Computed values

orthorhombic Pd2Mg in Pnma, #62, (001) surface plane, 12.2 Å film
functional: r2SCAN meta-GGA
remark: doubtful
D(E) averaged from about 0.2 eV below to about 0.2 eV above EF: 0.447 states/eV per atom

tetragonal SnGa2Pt7 in I4/mmm, #139, (100) surface plane, 6.1 Å film
functional: DFT (PBEsol)
D(E) averaged from about 0.2 eV below to about 0.2 eV above EF: 0.588 states/eV per atom

monoclinic Ba4As2ClI in P2/m, #10, substitutional S impurity at the Cl site (S_Cl), 1 in 4
functional: evGW0@r2SCAN
remark: doubtful
theoretical largest gap near EF: 0.997 eV
theoretical energy gap between occupied and unoccupied states: 0.997 eV

monoclinic BiIn3Se in P2_1/m, #11, (010) surface plane, 8.9 Å film
functional: HSE06 hybrid DFT
theoretical Eg^dir: 0.555 eV

tetragonal Cu2BeBr4 in I-42m, #121, substitutional Te impurity at the Br site (Te_Br), 1 in 20
functional: r2SCAN meta-GGA
ΔE_sub: 1.8 eV

orthorhombic Ru2Si in Pnma, #62, substitutional Mn impurity at the Si site (Mn_Si), 1 in 8
functional: GAM
D(E) averaged from about 0.4 eV below to about 0.4 eV above EF: 0.816 states/eV per atom

Rb2CdO2 in Pbcn, (001) surface, 12.6 Å film
functional: r2SCAN meta-GGA
ionization energy: 3.0 eV

monoclinic SiGe in P2_1/m, #11, (010) surface plane, 5.9 Å film, hydrogen-capped
functional: r2SCAN meta-GGA
electron affinity (EA): 3.1 eV

antifluorite Mg2Ge in Fm-3m, (110) surface, 11.2 Å film
functional: DFT-LDA
electron affinity (EA): 4.0 eV

monoclinic Cu4Ba3Sb4 in C2/m, #12
functional: PET-MAD-S 1.6 (machine-learned potential)
remark: without LO-TO splitting
highest optical phonon frequency at Γ: 191 cm-1

D023 Al3Zr, (100) surface plane, 6.0 Å film
functional: r2SCAN meta-GGA
vacuum work function: 4.4 eV
experiment: Al3Zr (phase not stated): work function 3.31 eV (1400 K, approximate)

MoNiGe in Pnma
functional: r2SCAN meta-GGA
mean atomic volume: 13 Å3/atom

Pt5Pd2Zn in Pbam, Ag substituting for Pd, 1 in 8
functional: HSE06 hybrid DFT
ΔE_sub: 0.4 eV

cubic SnAu2Mg in Fm-3m, #225, (110) surface plane, 4.8 Å film
functional: HSE06 hybrid DFT
D(E) averaged from about 0.2 eV below to about 0.2 eV above EF: 0.309 states/eV per atom

rhombohedral NbLiO2 in R3m, #160
functional: PBEsol+DMFT
theoretical energy band gap: 1.9 eV

Y3ScIn4 in P4/mmm, neutral In-on-Y antisite (8-fold site), 32-atom cell
functional: r2SCAN meta-GGA
D(E) averaged from about 0.4 eV below to about 0.4 eV above EF: 0.608 states/eV per atom